Calculated properties

crystal, functional, remark, result
amorphous In76Sn14Zn10 oxide, r2SCAN with HSE06's shift, a learned potential made the glass, refractive index at a wavelength of 633 nm 2.125
a-TiZrOx (Ti:Zr = 89:11), r2SCAN+rVV10, a learned potential made the glass, density (d) 4.100 g/cc; Young's modulus E 125 GPa; mean cation coordination number 5.77; average bond distance 1.969 Å; formation energy -3.33 eV atom⁻¹
a-C3H2 (density 2.467 g/cm³), r2SCAN with HSE06's shift, a learned potential made the glass; this method failed a lab check: refractive index, refractive index at a wavelength of 633 nm 2.896
a-Zr0.63Al0.27Hf0.1O1.86, r2SCAN with HSE06's shift, a learned potential made the glass, calculated Tauc band gap 5.22 eV; refractive index at a wavelength of 633 nm 2.095
amorphous silicon calcium yttrium oxynitride (Si0.63Ca0.32Y0.05O0.71N0.63), r2SCAN meta-GGA, a learned potential made the glass, DC dielectric constant 10.4
a-In0.54Zn0.29W0.11Sn0.06O1.55, r2SCAN with HSE06's shift, a learned potential made the glass, calculated Tauc band gap 2.71 eV; refractive index at a wavelength of 633 nm 2.097
a-B0.5Si0.5O1.75, r2SCAN meta-GGA, a learned potential made the glass, DC dielectric constant 3.69
a-Si0.66Al0.21La0.07Zn0.06O1.8, r2SCAN meta-GGA, a learned potential made the glass, DC dielectric constant 5.86
a-Sn0.29In0.28Zn0.26Zr0.17O1.6, r2SCAN meta-GGA, a learned potential made the glass, DC dielectric constant 15.9
amorphous hafnium lanthanum oxynitride (Hf0.79La0.21O1.703N0.128), r2SCAN meta-GGA, a learned potential made the glass, DC dielectric constant 21.4
amorphous Al53Ta36Ti11 oxide, r2SCAN meta-GGA, a learned potential made the glass, DC dielectric constant 13.3
a-Ti0.69Ga0.23Ta0.08O1.93, r2SCAN meta-GGA, a learned potential made the glass, DC dielectric constant 25.4
a-Hf0.59Si0.23Y0.18O1.91, r2SCAN+rVV10, a learned potential made the glass, density (d) 7.059 g/cc; Young's modulus E 126 GPa; mean cation coordination number 5.86; average bond distance 2.073 Å; formation energy -3.56 eV atom⁻¹
amorphous Ge40Si17Se38.3S4.7, a learned potential, -, mass per unit volume 4.026 g/cc; number density of atoms 36.98 atoms/nm³; mean number of nearest neighbours per atom 3.133
a-ZnInSnOx (Zn:In:Sn = 65:20:15), r2SCAN meta-GGA, a learned potential made the glass, DC dielectric constant 14.4
a-Se0.62Ge0.38, r2SCAN meta-GGA, a learned potential made the glass, DC dielectric constant 11.6
amorphous La60Hf23Sc17 oxide, r2SCAN+rVV10, a learned potential made the glass, density (d) 6.683 g/cc; Young's modulus E 99.1 GPa; mean cation coordination number 6.44; average bond distance 2.342 Å; formation energy -3.74 eV atom⁻¹
amorphous Ga76Zn24 oxide, r2SCAN with HSE06's shift, a learned potential made the glass, refractive index at a wavelength of 633 nm 1.902
a-Zn0.49Sn0.39Zr0.12O1.51, r2SCAN with HSE06's shift, a learned potential made the glass, refractive index at a wavelength of 633 nm 2.051
a-Si0.57Zr0.17Al0.14Ti0.12O1.93, r2SCAN with HSE06's shift, a learned potential made the glass, calculated Tauc band gap 4.47 eV; refractive index at a wavelength of 633 nm 1.680
amorphous Si50B39Mg11 oxide, r2SCAN meta-GGA, a learned potential made the glass, DC dielectric constant 4.06
a-Nb0.54Ta0.37Si0.09O2.46, r2SCAN with HSE06's shift, a learned potential made the glass, calculated Tauc band gap 4.32 eV; refractive index at a wavelength of 633 nm 2.063
a-Si0.74Ba0.26O1.74, r2SCAN+rVV10, a learned potential made the glass, density (d) 3.305 g/cc; Young's modulus E 58.4 GPa; mean cation coordination number 4.95; average bond distance 2.114 Å; formation energy -3.09 eV atom⁻¹
amorphous boron aluminum silicon oxynitride (B0.41Al0.33Si0.26O1.087N0.362), r2SCAN with HSE06's shift, a learned potential made the glass, calculated Tauc band gap 5.57 eV; refractive index at a wavelength of 633 nm 1.632
amorphous Ge34Te35Se31, r2SCAN+rVV10, a learned potential made the glass, density (d) 4.908 g/cc; Young's modulus E 20.4 GPa; mean number of nearest neighbours 2.70; average bond distance 2.531 Å; formation energy -0.0626 eV atom⁻¹
Ta0.71Ni0.24Al0.05 amorphous alloy, r2SCAN meta-GGA, a learned potential made the glass, density (d) 14.59 g/cc; mean number of nearest neighbours 12.5; average bond distance 2.866 Å; formation energy -0.00386 eV atom⁻¹
a-Se0.63As0.37, r2SCAN+rVV10, a learned potential made the glass, density (d) 4.367 g/cc; Young's modulus E 14.1 GPa; mean number of nearest neighbours 2.37; average bond distance 2.423 Å; formation energy -0.0270 eV atom⁻¹
a-Ge0.79Zn0.11Ba0.1Ox, r2SCAN with HSE06's shift, a learned potential made the glass, calculated Tauc band gap 4.34 eV; refractive index at a wavelength of 633 nm 1.714
a-SiC (density 2.720 g/cm³), r2SCAN meta-GGA, a learned potential made the glass, DC dielectric constant 12.9
a-Ta0.37Hf0.35Al0.28O2.04, r2SCAN meta-GGA, a learned potential made the glass, DC dielectric constant 15.8
a-Ta0.53Nb0.39Hf0.08O2.46, r2SCAN meta-GGA, a learned potential made the glass, DC dielectric constant 17.5
a-Sn0.29In0.28Al0.25Ga0.18O1.65, r2SCAN meta-GGA, a learned potential made the glass, DC dielectric constant 13.0